Computed values

Formula & Case & Theory & Remark & Result \\
\hline
hydroxylated α-Al$_2$O$_3$ (0001) facet with bridge-bonded OH at a surface concentration of 15.3/nm² & Si atom (in ClHSi; bonded to H and Cl, and to 2 O of the surface) of the adsorbed product of the step O-H* + O-SiHCl2* → (O)2SiHCl* + HCl (earlier: SiHCl3 binds at O-H and loses Cl as HCl), θ = 0.73 nm⁻² & r2SCAN+rVV10 & the product may have lower forms & bond length Si-H 1.47 Å; bond length Si-Cl 2.10 Å; shortest bond length Si-O (to the surface) 1.62 Å; longest bond length Si-O (to the surface) 1.64 Å; height above the adsorbate-free surface's top heavy atom 1.2 Å \\
OH-terminated α-cristobalite SiO$_2$(101) bearing 4.9 single Si–OH groups per square nanometer & Si atom (bonded to 2 H, and to O of the surface) of intact adsorbed SiH2, θ = 0.61 nm⁻² & r2SCAN+rVV10 & at best metastable, as a reacted form is lower & bond length Si-H 1.51 Å; bond length Si-O (to the surface) 1.97 Å; height above the adsorbate-free surface's top heavy atom 1.0 Å \\